Task: estimate the r²SCAN+rVV10 result for Pbcn Mo2C(101) on P63/mmc SrIn2P2(0001).
Answer: shortest interatomic distance across the interface 2.47 Å and interface dipole Δ -0.372 eV

Q: What does r²SCAN+rVV10 give for the hexagonal Pt2B(0001)/TiO2(110) [P4_2/mnm] interface?
A: The shortest interatomic distance across the interface is 2.10 Å and the interface dipole Δ is 0.289 eV.

Task: estimate the r²SCAN+rVV10 result for Fm-3m CoSi2(110) on I4/mmm Ba2SnO4(001).
Answer: shortest interatomic distance across the interface 1.77 Å and interface dipole Δ 2.22 eV

Q: What does r²SCAN+rVV10 give for the cubic Li2Se(110)/trigonal SiO2(01-11) interface?
A: The shortest interatomic distance across the interface is 1.79 Å.

Q: What does r²SCAN+rVV10 give for the fcc Cu(111)/wurtzite-stannite Cu2MgSiSe4(010) interface?
A: The shortest interatomic distance across the interface is 2.40 Å and the interface dipole Δ is 0.455 eV.

Task: estimate the r²SCAN+rVV10 result for the orthorhombic IrSi(010)/tetragonal AlInP2(100) [zincblende (110)] interface.
Answer: shortest interatomic distance across the interface 2.28 Å and interface dipole Δ 0.126 eV

Q: What does r²SCAN+rVV10 give for P41212 SiO2(001) on P63mc GaN(10-10)?
A: The shortest interatomic distance across the interface is 1.76 Å and the interface dipole Δ is 0.504 eV.

Task: estimate the r²SCAN+rVV10 result for P21/m HfTe3(001) on R-3 CaPdF6(01-12).
Answer: shortest interatomic distance across the interface 2.74 Å and interface dipole Δ -1.68 eV

Task: estimate the r²SCAN+rVV10 result for the fcc Pt(111)/orthorhombic Ca2Sn(100) interface.
Answer: shortest interatomic distance across the interface 2.60 Å and interface dipole Δ 3.48 eV

Task: estimate the r²SCAN+rVV10 result for the face-centered cubic Ag(111)/columbite MgNb2O6(100) interface.
Answer: shortest interatomic distance across the interface 2.63 Å and interface dipole Δ 0.993 eV

Task: estimate the r²SCAN+rVV10 result for the fcc Pt(100)/rhombohedral AlF3(11-20) interface, fit 3.
Answer: shortest interatomic distance across the interface 2.79 Å and interface dipole Δ 0.0589 eV

Q: What does r²SCAN+rVV10 give for the hexagonal Be(10-11)/tetragonal Ca4As2O(101) interface, fit 3?
A: The shortest interatomic distance across the interface is 2.38 Å and the interface dipole Δ is 3.14 eV.